In the lab, SnTa3 (Pm-3n) shows a band gap of 0 eV (A15, a metal, no gap). According to r2SCAN+rVV10, A15 SnTa3 has a calculated bandgap energy of 0.00 eV.